Q: What does HSE06@PBE give for Sr₄As₂O in I4/mmm?
A: The theoretical lowest direct bandgap is 1.995 eV.

Q: What does WC give for L11 NiCu in R3̄m (+2% biaxial strain parallel to (0001))?
A: The mean carrier speed at the Fermi energy is 3.295 10⁵ m/s and the largest atomic spin magnetic moment is 0.000 Bohr magnetons.

Q: What does DFT-PBE give for Al₃BN₄ in Cmc2₁?
A: The wavenumber of the lowest-lying optical phonon at the Brillouin zone centre (negative if imaginary) is 228.2 cm-1, the relative permittivity ε_r (electronic contribution, averaged over directions) is 4.781 and the n_avg (long-wavelength limit, mean over directions) is 2.187.

Q: What does PBE+D3(BJ) give for Sn2S3Se in Cm (+2.4% biaxial strain in the (100) plane, other dimensions held) (remark: doubtful)?
A: The m_h* (harmonic average over directions) is 1.244 m_e.